{"compound": "SnPbSi6C4Ge4", "space_group": "Amm2, #38", "method": "r2SCAN", "theoretical bandgap [eV]": 0.00}
{"compound": "CaVO2H", "space_group": "P4/mmm, #123", "method": "HSE06", "theoretical bandgap [eV]": 2.09}
{"compound": "NiCdF6", "space_group": "R-3, #148", "system": "+1% [0001] uniaxial strain", "method": "PBEsol+U", "theoretical bandgap [eV]": 1.94}
{"compound": "PbGeBr4", "space_group": "C2/m", "method": "HSE06", "theoretical bandgap [eV]": 2.97}
{"compound": "In2Al4N3As3", "space_group": "Cm, #8", "method": "HSE06", "theoretical bandgap [eV]": 0.00}
{"compound": "MnAl5", "space_group": "P-62m", "method": "WC", "theoretical bandgap [eV]": 0.00}
{"compound": "C18H8B2N4O4", "space_group": "P-1, #2", "method": "HSEsol", "theoretical bandgap [eV]": 1.05}
{"compound": "UNi2Al3", "space_group": "P6/mmm, #191", "lab value": "band gap = 0 eV (hexagonal, a metal, no gap)", "method": "PBEsol", "remark": "not the ground state", "theoretical bandgap [eV]": 0.00}
{"compound": "Hf3FeCo2", "space_group": "P-3m1, #164", "system": "[11-20], [1-100] shear strain component = +2.25%", "method": "PBEsol", "theoretical bandgap [eV]": 0.00}
{"compound": "MgCd3SSe3", "space_group": "P3m1, #156", "system": "(0001) plane strained biaxially by -4.5%, remaining dimensions unchanged", "method": "r2SCAN", "theoretical bandgap [eV]": 1.60}
{"compound": "hexagonal lanthanum sesquioxide", "system": "+2% axial strain along [11-20] at fixed cross-section", "lab value": "unstrained La2O3 (P-3m1): band gap = 6.0 eV", "method": "PBE0@PBE", "theoretical bandgap [eV]": 6.39}
{"compound": "Mg5ZnSSe5", "space_group": "R3, #146", "method": "HSE06", "theoretical bandgap [eV]": 3.52}